Simulation summary

Calculations on a sheet of r-BN (space group R3m) (1 layer) with DFT (LDA) yield an electron affinity of 1.48 eV. Experimentally, BN (cubic, F-43m) has an electron affinity of -0.3 eV.

With DFT (LDA), we obtain for a Ta dopant on a Mo site (next to 8 Mo) in orthorhombic ordered W$_{0.25}$Mo$_{0.75}$ (space group Cmmm) (with 8.33% tantalum) (remark: doubtful: the k-mesh, or the interpolation on it, may be too coarse) a density of states within about 0.4 eV of the Fermi level of 0.546 states/eV per atom.

Calculations on a chalcopyrite copper gallium telluride(110) slab (6.5 Å thin film) with DFT-PBE yield a mean distance to the nearest neighbour of 2.567 Å, a distance between the film's outermost nuclei of 4.863 Å and a shortest distance between two atoms of 2.532 Å.

Calculations on the (001) surface of PdSb2 (space group Pa-3) (9.7 Å film) with DFT-PBE yield a density of states within about 0.2 eV of the Fermi level of 0.437 states/eV per atom.

With DFT (LDA), we obtain for an orthorhombic LaTiGe$_2$(001) slab (space group Cmcm) (10.4 Å thin film) a density of states within about 0.2 eV of the Fermi level of 1.031 states/eV per atom.

With DFT (LDA), we obtain for a monoclinic FeCo$_2$Pt(010) slab (space group C2/m) (7.7 Å thin film) a surface energy of 2.79 J/m².

Calculations on a Ge dopant on an As site in trigonal ordered GaP$_{0.75}$As$_{0.25}$ (space group P3m1) (1 out of 4) with DFT-HSE06 (remark: doubtful) yield a net spin moment of the cell of 0.000 μB and a largest spin moment on one atom of 0.000 μB.

With rVV10, we obtain for a neutral W-on-Te antisite (site 5 of 6) in a sheet of WMo3Se2Te6 (24-atom cell) a height between the outermost atoms of 10.91 Å, a mean outward shift of the defect site's first shell of neighbours of -0.034 Å and a largest shift of a host atom of 0.175 Å.

With PBE+D3(BJ), we obtain for cubic ordered KI$_{0.25}$Cl$_{0.75}$ (space group Pm$\bar{3}$m) a volume of 34.4 Å³ per atom.

Calculations on MgCdZn2O4 (space group I-42m) with DFT-PBEsol yield a hole mass (harmonic mean over directions) of 0.507 m_e, a shear modulus (Hill average) of 33.39 GPa, a Young's modulus (Hill average) of 92.14 GPa, a highest zone-centre vibration of the computed cell of 545.8 cm⁻¹, an energy of mixing from CdZnO2 and MgZnO2 in the P-4m2 structure of 0.059 meV/atom and a Poisson's ratio (Hill average) of 0.380.

With PBE+D3(BJ), we obtain for a freestanding sheet of monoclinic BiSbTe$_3$ (space group P2/m) (1L nanosheet) an electron effective mass of 0.10 electron masses.

With PET-OMAD-S (machine-learned potential), we obtain for a S dopant on a P site in indium phosphide (1 out of 16) a substitution energy of -0.62 eV.

With DFT-r2SCAN, we obtain for tetragonal ordered PbHf$_{0.5}$Ti$_{0.5}$O$_3$ (space group I4/m) a highest zone-centre vibration of the computed cell of 807.5 cm⁻¹.

With PBE+D3(BJ), we obtain for trigonal ordered In$_{0.5}$Ga$_{0.5}$S$_{0.5}$Se$_{0.5}$ (space group P$\bar{3}$m1) a lattice constant a of 3.801 Å, a lattice constant c of 16.11 Å, a density of 4.868 g/cm³, a mean distance to the nearest neighbour of 2.512 Å and a mean spacing of the layers of 8.056 Å.

Calculations on a rhombohedral ordered In$_{0.5}$Al$_{0.5}$N(11$\bar{2}$0) slab (space group R$\bar{3}$m) (9.2 Å thin film) with DFT (LDA) yield a work function of 4.81 eV.

Calculations on the neutral O self-interstitial in monoclinic Ba$_2$PbTiO$_6$ (space group Cm) (30-site supercell) with DFT-HSE06 yield a theoretical gap between filled and empty levels of 1.459 eV.

Calculations on Hf2CN (space group P4/mmm) with PET-MAD-S 1.6 (machine-learned potential) yield an elastic Debye temperature of 510.0 K.

Calculations on a trigonal InAl$_2$Sb$_3$(11$\bar{2}$0) slab (space group P3m1) (9.0 Å thin film) with PBE0@PBE yield a theoretical band gap of 2.00 eV.

With optB88-vdW, we obtain for cubic ordered InSb$_{0.75}$As$_{0.25}$ (space group P$\bar{4}$3m) a bulk modulus of 39 GPa.

With rSCAN, we obtain for tetragonal ordered Mg$_{0.25}$Cd$_{0.5}$Zn$_{0.25}$Te (space group I$\bar{4}$) (remark: doubtful: it includes the strain energy of another functional's geometry) a formation energy of -0.67 eV per atom.

Calculations on neutral O in an interstitial position in trigonal selenium (supercell size: 27 atoms, reference: pure elements) with PBE+D3 (remark: doubtful: it includes the strain energy of another functional's geometry) yield a formation energy of 0.11 eV.

With DFT-PBEsol, we obtain for the (110) surface of CoPt3Ni2 (space group P4/mmm) (5.7 Å film) a mean distance to the nearest neighbour of 2.563 Å, a distance between the film's outermost nuclei of 3.720 Å and a shortest distance between two atoms of 2.537 Å.

With revTPSS, we obtain for a neutral Ta vacancy in TaNb2N3 (space group P-62m) (36-atom cell, from the pure elements) (remark: doubtful: it includes the strain energy of another functional's geometry) a formation energy of 4.14 eV.

Calculations on Zn12SeSTe10 (space group P1) with DFT-PBEsol yield an electron effective mass of 0.09 electron masses.

With DFT-PBE, we obtain for monoclinic ordered Hf$_{0.5}$Zr$_{0.5}$O$_2$ (space group P2$_1$/c) a shortest distance between two atoms of 2.091 Å.

With DFT (LDA), we obtain for a trigonal HfMoCN(11$\bar{2}$0) slab (space group P3m1) (7.4 Å thin film) a mean distance to the nearest neighbour of 2.082 Å, a distance between the film's outermost nuclei of 6.026 Å and a shortest distance between two atoms of 1.971 Å.

Calculations on a (11$\bar{2}$0) thin film of tantalum nitride (slab thickness of about 9 Å) with DFT-PBE yield a density of states within about 0.2 eV of the Fermi level of 0.529 states/eV per atom.

Calculations on a neutral In vacancy defect (site 1 of 2) in trigonal ordered In$_{0.5}$Ga$_{0.5}$P (space group P3m1) (supercell size: 32 atoms, reference: pure elements) with DFT (LDA) yield a formation energy of 3.66 eV.

Calculations on orthorhombic HfPtSi$_2$ (space group Pmc2$_1$) with optB88-vdW yield a density of states within about 0.2 eV of the Fermi level of 0.489 states/eV per atom.

Calculations on Nb substituting for Ta (site 1 of 2) in TaSiC2 (space group P3m1) (under +1.5% of biaxial strain in the (0001) plane (on the ordered crystal's own axes), 1 in 8) with DFT-PBE yield a density of states within about 0.4 eV of the Fermi level of 0.244 states/eV per atom.

With DFT-PBE, we obtain for a tetragonal tungsten digermanide(001) slab (space group I4/mmm) (16.6 Å thin film) a surface energy of 1.51 J/m².

Calculations on a tetragonal ordered Rb$_{0.5}$K$_{0.5}$Br$_{0.5}$I$_{0.5}$(110) slab (space group P4/mmm) (3.5 Å thin film) with DFT-PBE yield an ionization energy of 5.58 eV.